Computed values

| Formula | Case | Theory | Remark | Result |
|---|---|---|---|---|
| bare Ru(0001) | reaction TiCl4 → TiCl3* + Cl* (dissociative adsorption), 1.01 nm² cell | r2SCAN+rVV10 | not checked against measurements; other bonds change too | reaction energy (from the separated reactants to the product) -3.50 eV |
| surface reaction CHNH2_ads → CHNH_ads + H_ads on single-crystal Mo(321) | - | r2SCAN+rVV10//rev-vdW-DF2 | not checked against measurements | reaction energy (each species adsorbed separately) -1.26 eV |